First-principles data

With PET-OMat-S (machine-learned potential), we obtain for CoAgAl3 (P3m1) a lowest optical-branch frequency at the BZ center (negative for an imaginary mode) of 133.7 cm-1.

With MACE-MPA-0 (machine-learned potential), we obtain for Ga2Ge (I4/mcm) a compression modulus of 54 GPa.

Calculations on NbTa2CN2 (P-6m2) (lattice fixed to that of NbW2CN2) with DFT-PBEsol yield a mean nearest-neighbour (NN) spacing of 2.183 angstrom and an avg. NN distance at the Ta site (6 neighbors) of 2.199 angstrom.

Calculations on InGaN2 (R-3m) with GFN1-xTB (tight binding) yield a V/N of 12.6 Å³/atom.